First-principles data

HSE06 ΔSCF on r2SCAN geometries predicts that an In atom (neighbours O at 2.06, 2.09, 2.30, 2.35 and 2.38 Å; H at 1.92 Å; nearest metal Zn at 3.14 Å; 1.92 Å from the defect) at an O vacancy holding two H (charge +2; as one H on metal and a hydroxyl; the missing O was bonded to 2 In and 1 Zn; nearest metals In at 2.1 Å, In at 2.1 Å, Zn at 2.6 Å, Zn at 3.6 Å and Zn at 3.6 Å) in InGaZnO4 (amorphous, low density, 5.53 g/cm³) (remark: not checked against measurements; a learned potential made the glass; without the cell's charged background, about 0.2 eV higher per unit of positive charge) has a core-level In 3d binding-energy shift (relative to its element's mean in the defect-free film) of 0.19 eV.
PBEsol gives interstitial H at the (211) twin boundary in C11b MoSi2 (one solute atom per 0.85 nm²) (remark: not checked against measurements) a Rice-Wang change in the work of separation per solute atom (negative if embrittling) (solute at its most stable site on either fracture surface) of -0.84 eV.
HSE06 ΔSCF gives a Si atom (bonded to 1 N at 1.87 Å and 3 Si at 2.35 to 2.43 Å; 1.9 Å from the defect's centre; 2.3 Å into the Si from the interface) at an N dangling bond (backed by two Si) (charge +1; 0.7 Å into the Si from the interface) in a stack of Si3N4/Si(001) interface (remark: atoms' shifts narrowly missed their lab check; one small model of the interface; the frozen core made Si's shifts 12% too large in test molecules) a core-level Si 2p binding-energy shift (relative to the mean line inside the Si without the defect) of 1.44 eV.
rev-vdW-DF2 gives an ordered monolayer of the thiol C12H26S (R-SH → RS* + H*, R = dodecyl, H* on a surface anion) on unfunctionalized Cu2O(111) (3.23 molecules per nm², 1 per cell) (remark: this kind of calculation missed its lab check; such tilts were far too large; a non-stoichiometric surface may be more stable; includes a rearrangement of the surface) a tilt of the tails from the surface normal of 51 degrees.
a collision-limit estimate on ωB97M(2)//PBE0-D3(BJ) gives the gas-phase reaction MoCl5(NHMe) → MoCl5 + NHMe (remark: not checked against measurements) a log10 of an upper bound on the high-pressure rate constant in s⁻¹ (200 °C) of 0.5, a log10 of an upper bound on the high-pressure rate constant in s⁻¹ (300 °C) of 3.7 and a log10 of an upper bound on the high-pressure rate constant in s⁻¹ (400 °C) of 6.0.
r2SCAN+rVV10 predicts that Sc/W co-substituted anatase TiO2 with 2 Sc and 1 W on the Ti sublattice per 8 f.u. (lowest arrangement found, stress-free, space group Cm) (remark: not checked against measurements) has a calculated band gap of 2.5 eV.
HSE06 gives Ti on Hf's site next to a vacancy of O in HfO2 in Pca21 (in its lowest form at each charge) (remark: its two charges lie on unlike sites or axes; not checked against measurements) a transition level above valence band (+2/+1) of 3.35 eV, a pressure coefficient of the transition level's height above the valence band (+2/+1) of 11 meV/GPa and a pressure coefficient of the transition level's depth below the conduction band (+2/+1) of -2 meV/GPa.
HSE06 predicts that interstitial As (As_i) in ordered Hf0.5Zr0.5O2 in P-1 (an ordered alloy) (remark: a lower state may be missing; this method missed its lab check) has a highest stable charge of 5 e and a lowest stable charge of -3 e.